First-principles data

KLiMn5Cu2As5 [P-4m2] was studied in r2SCAN, where its V/N equals 19 Å3/atom. Within r2SCAN, Zr5O3 [P2_1] is found to have a magnetic moment of 0.0 μ_B/atom. Within r2SCAN, Ti5VCrBi [Pmm2] is found to have a crystal density of 6.57 g cm⁻³, a cohesive energy of the solid of 4.22 eV per atom and a density of states at the Fermi energy of 1.05 per eV per atom. SrTi3O4 [P2_1] was studied in r2SCAN+U, where its formation energy equals -2.7 eV per atom. Sr2Mn2OSe2F2 [I4/mmm] was studied in r2SCAN, where its largest atomic magnetic moment equals 3.94 μ_B, its magnetization equals 0.00 T and its magnetic energy difference ΔE = E_other − E_FM (lowest-energy other order) equals -159 meV per magnetic atom. Within r2SCAN+rVV10, Sn2GeO6 [Pnnm] is found to have a magnetic moment of 0.0 μ_B/atom. Within r2SCAN+U, Ga2CrO5 [C2/m] (remark: the magnetic order is undecided) is found to have a largest atomic magnetic moment of 1.88 μ_B, a magnetization of 0.28 T and a magnetic energy difference ΔE = E_other − E_FM (lowest-energy other order) of 0.0 meV per magnetic atom. Cs4Na2Cu5AlF24 [P-1] was studied in r2SCAN+U, where its formation energy equals -2.4 eV per atom.